At the PET-OMat-S (machine-learned potential) level, YCoC (space group P42/mmc) shows a volume per atom of 15 A^3/atom.
According to DFT (PBEsol), GdCoPbSi2 (space group Aem2) has a volume per atom of 19 A^3/atom.